DFT results

PBEsol on r2SCAN+rVV10 geometries run on BaTiO3 in the perovskite structure with 4 Na and 4 Ta substituting for Ba and Ti, respectively, per 8 f.u., one quasi-random cell, stress-free, space group Cc, pseudocubic axes a ≤ b ≤ c (remark: not checked against measurements) finished: mean Born dynamical charge of titanium in the a direction = 6.63 e, average Z*_bb(Ti) = 6.33 e, average Born effective charge of Ti along the c axis = 6.33 e, mean Born dynamical charge of tantalum in the a direction = 8.20 e, average Z*_bb(Ta) = 8.06 e, average Born effective charge of Ta along the c axis = 8.06 e
PBEsol on r2SCAN+rVV10 geometries run on TiO2/SiO2 superlattice (rutile phase, (101) stacking), 3 and 1 cation planes in turn, stress-free, space group P21/c, the ideal rutile cell's axes (remark: not checked against measurements) finished: mean Born dynamical charge of titanium in the a direction = 5.77 e, average Z*_bb(Ti) = 6.00 e, average Born effective charge of Ti along the c axis = 6.64 e, mean Born dynamical charge of silicon in the a direction = 4.39 e, average Z*_bb(Si) = 4.27 e, average Born effective charge of Si along the c axis = 5.74 e
PBEsol on r2SCAN+rVV10 geometries run on SrTiO3 in the perovskite structure with 1 Ca and 1 Hf substituting for Sr and Ti, respectively, per 8 f.u., one quasi-random cell, stress-free, space group P1, pseudocubic axes a ≤ b ≤ c (remark: not checked against measurements) finished: mean Born dynamical charge of titanium in the a direction = 6.70 e, average Z*_bb(Ti) = 6.78 e, average Born effective charge of Ti along the c axis = 6.56 e, mean Born dynamical charge of hafnium in the a direction = 6.46 e, average Z*_bb(Hf) = 6.51 e, average Born effective charge of Hf along the c axis = 6.40 e